Crystal  Symmetry  Theory  Surface area share of the dominant form in the equilibrium morphology (slabs relaxed by ML potential, not DFT) [%]  Elongation of the Wulff polyhedron based on surface slabs relaxed by a machine-learned force field instead of DFT  Wulff particle sphericity Ψ (surface slabs relaxed by a machine-learning force field, not DFT)
CsZr3N4  R-3m  a learned potential, on slabs that it relaxed and DFT didn't  66  1  0.61